Computed values

Q: What does r²SCAN+rVV10 give for a surface O atom (bonded to 2 Zr, and to W of the adsorbate; 0.2 Å above the adsorbate-free surface's top heavy atom) beside reacted WCl6 (split into Cl5W (on O and Zr) and Cl (on Zr)) on bare monoclinic ZrO2(-111) (coverage 0.75 per nm²) (remark: other products may be lower)?
A: The length of the shortest oxygen–zirconium bond is 2.31 Å, the largest bond length d(O–Zr) is 2.46 Å and the oxygen–tungsten bond distance to the adsorbate is 1.78 Å.